Calculated properties

Compound & Method & Remark & Base-10 logarithm of the doping limit per cm³ \\
\hline
Ge, doped with 10^19.4 cm⁻³ Ga, grown at 900 °C with 10^−3.5 bar of hydrogen & VASP (PBEsol with hybrid band edges) & in holes, at the solubility limit & 20.67 \\